SnO₂:P (P42/mnm, 6.25% of the Sn sublattice, [P] = 1.7×10²¹ cm⁻³), without spin-orbit coupling, periodic arrangement of neutral dopant atoms, undoped bulk r2SCAN cell dimensions by LAK on r2SCAN geometries (remark: not checked against measurements) -> Fermi energy measured from the bottom of the conduction band in the dopant-free host with as many added electrons and a uniform neutralizing background 1.542 eV
bismuth-doped SiGe (F-43m) with a dopant concentration of 3.7×10²⁰ atoms/cm³ (1.56% of the silicon replaced), atomically ordered alloy, neutral dopants on a regular lattice, r2SCAN cell of the dopant-free crystal, SOC off by LAK on r2SCAN geometries (remark: not checked against measurements) -> height of the Fermi level above the conduction band bottom 0.118 eV
In2O3 (Ia-3) with Sb on 3.12% of the In sites (9.5×10²⁰ cm⁻³), periodic array of neutral dopants, site beside 6 O, at the undoped r2SCAN lattice, site symmetry -3, no spin-orbit coupling by LAK on r2SCAN geometries (remark: not checked against measurements; another form is close in energy, and other methods may prefer it; the Fermi level is uncertain) -> height of the Fermi level above the conduction band bottom 1.650 eV
crystalline InGaZnO₄ (R3m) at a substitutional Hf doping level of 1.4×10²¹/cm³ (Zn-site fraction 11.1%), crystalline, Ga and Zn in distinct layers, ordered neutral dopants, lattice constants fixed at pristine r2SCAN values, SOC neglected by HSE06 on r2SCAN geometries (remark: not checked against measurements) -> Fermi energy measured from the bottom of the conduction band in the dopant-free host with as many added electrons and a uniform neutralizing background 2.001 eV
GaAs (F-43m) with S on 1.56% of the As sites (3.4×10²⁰ cm⁻³), periodic array of neutral dopants, at the undoped r2SCAN lattice, no spin-orbit coupling by DFT-r2SCAN (remark: not checked against measurements; the Fermi level is uncertain; the sampled k-points may miss some valleys) -> height of the Fermi level above the conduction band bottom 0.679 eV
SiGe (F-43m) with P on 3.12% of the Si sites (7.3×10²⁰ cm⁻³), ordered alloy, periodic array of neutral dopants, at the undoped r2SCAN lattice, no spin-orbit coupling by DFT-r2SCAN (remark: not checked against measurements) -> Fermi energy measured from the bottom of the conduction band in the dopant-free host with as many added electrons and a uniform neutralizing background 0.234 eV
crystalline InGaZnO₄ (R3m) at a substitutional H doping level of 3.1×10²¹/cm³ (O-site fraction 6.25%), crystal with Ga and Zn in separate layers, periodic array of neutral dopants, site beside 1 Ga and 3 Zn, at the undoped r2SCAN lattice, no spin-orbit coupling by DFT-r2SCAN (remark: not checked against measurements) -> height of the Fermi level above the conduction band bottom for rigid-band doping of the pure crystal to the same free-electron density 1.979 eV, rigid-band DOS at EF of the host at the same n-type carrier concentration 3.4e+21 per eV per cm³
tellurium-doped GaAs (F-43m) with a dopant concentration of 6.9×10²⁰ atoms/cm³ (3.12% of the arsenic replaced), without spin-orbit coupling, periodic arrangement of neutral dopant atoms, undoped bulk r2SCAN cell dimensions by HSE06 on r2SCAN geometries (remark: not checked against measurements; the sampled k-points may miss some valleys) -> Fermi energy measured from the bottom of the conduction band in the dopant-free host with as many added electrons and a uniform neutralizing background 0.732 eV
ZnO (hexagonal, P63mc) with 6.25% Mo occupancy on the Zn site (2.6×10²¹ cm⁻³), without spin-orbit coupling, periodic arrangement of neutral dopant atoms, undoped bulk r2SCAN cell dimensions by LAK on r2SCAN geometries (remark: not checked against measurements) -> Fermi energy measured from the bottom of the conduction band in the dopant-free host with as many added electrons and a uniform neutralizing background 1.746 eV
0.781 at.% Sb-substituted Si (Fd-3m, impurity density 3.9×10²⁰ cm⁻³), without spin-orbit coupling, periodic arrangement of neutral dopant atoms, undoped bulk r2SCAN cell dimensions by HSE06 on r2SCAN geometries (remark: not checked against measurements) -> height of the Fermi level above the conduction band bottom 0.164 eV
silicon-doped InAs (F-43m) with a dopant concentration of 6.6×10²⁰ atoms/cm³ (3.7% of the indium replaced), ordered neutral dopants, r2SCAN+rVV10 lattice parameters of the pristine host, spin-orbit coupling neglected by DFT-r2SCAN (remark: not checked against measurements; the band is ill-defined at some k-points; the Fermi level is uncertain; the sampled k-points may miss some valleys) -> height of the Fermi level above the conduction band bottom 1.383 eV
ZnO:In (P6₃mc) with [In] = 5.9×10²⁰ cm⁻³ (1.39% of Zn sites), without spin-orbit coupling, periodic arrangement of neutral dopant atoms, undoped bulk r2SCAN cell dimensions by LAK on r2SCAN geometries (remark: not checked against measurements) -> height of the Fermi level above the conduction band bottom for rigid-band doping of the pure crystal to the same free-electron density 0.835 eV, rigid-band DOS at EF of the host at the same n-type carrier concentration 1.4e+21 per eV per cm³
β-Ga₂O₃ (space group C2/m) doped with 6.3×10²⁰ cm⁻³ Zr substituting for 1.67% of the Ga, charge-neutral periodic doping, site bonded to 6 oxygen atoms, cell fixed to the undoped r2SCAN lattice, no spin-orbit interaction by DFT-r2SCAN (remark: not checked against measurements) -> height of the Fermi level above the conduction band bottom 0.822 eV
4H-SiC (space group P6₃mc) with 1.56% of the Si atoms replaced by P (7.6×10²⁰ cm⁻³), dopants: neutral and periodic, site: quasi-cubic, neighbors: 4 C, lattice: undoped r2SCAN, site symmetry: 3m, SOC: off by DFT-r2SCAN (remark: not checked against measurements; another form is close in energy, and other methods may prefer it) -> Fermi energy measured from the bottom of the conduction band in the dopant-free host with as many added electrons and a uniform neutralizing background 0.290 eV
crystalline InGaZnO₄ (R3m) at a substitutional Ge doping level of 3.1×10²¹/cm³ (Ga-site fraction 25%), crystalline, Ga and Zn in distinct layers, ordered neutral dopants, lattice constants fixed at pristine r2SCAN values, SOC neglected by TASK on r2SCAN geometries (remark: not checked against measurements) -> height of the Fermi level above the conduction band bottom for rigid-band doping of the pure crystal to the same free-electron density 1.899 eV, rigid-band DOS at EF of the host at the same n-type carrier concentration 3.3e+21 per eV per cm³
bismuth-doped SiGe (F-43m) with a dopant concentration of 3.7×10²⁰ atoms/cm³ (1.56% of the germanium replaced), atomically ordered alloy, neutral dopants on a regular lattice, r2SCAN cell of the dopant-free crystal, SOC off by HSE06 on r2SCAN geometries (remark: not checked against measurements) -> Fermi energy measured from the bottom of the conduction band in the dopant-free host with as many added electrons and a uniform neutralizing background 0.156 eV
As-doped Ge (Fd-3m, 3.12 at.% substitutional As, 1.4×10²¹ cm⁻³), periodically repeated neutral dopants, lattice constants fixed at the undoped r2SCAN values, no SOC, L-point conduction band edge by DFT-r2SCAN (remark: not checked against measurements; the Fermi level is uncertain; the sampled k-points may miss some valleys) -> height of the Fermi level above the conduction band bottom 0.514 eV
crystalline InGaZnO₄ (R3m) containing 7.7×10²⁰ cm⁻³ of substitutional Ge on 6.25% of the Ga positions, crystalline, Ga and Zn in distinct layers, ordered neutral dopants, lattice constants fixed at pristine r2SCAN values, SOC neglected by LAK on r2SCAN geometries (remark: not checked against measurements) -> height of the Fermi level above the conduction band bottom for rigid-band doping of the pure crystal to the same free-electron density 0.971 eV, rigid-band DOS at EF of the host at the same n-type carrier concentration 1.5e+21 per eV per cm³
ZnO (hexagonal, P63mc) with 6.25% In occupancy on the Zn site (2.6×10²¹ cm⁻³), without spin-orbit coupling, periodic arrangement of neutral dopant atoms, undoped bulk r2SCAN cell dimensions by HSE06 on r2SCAN geometries (remark: not checked against measurements; the Fermi level is uncertain) -> height of the Fermi level above the conduction band bottom 1.764 eV